DFT results

| formula | space group | case | theory | remark | transition level above valence band (+1/0) [eV] | transition level below conduction band (+1/0) [eV] |
|---|---|---|---|---|---|---|
| cerussite (lead carbonate) | Pnma | S substituting for O (S_O), 4c position, (x, y, z) = (0.1, 0.25, 0.59) | r2SCAN with HSE06 band edges | further charges may be stable | 1.20 | 3.43 |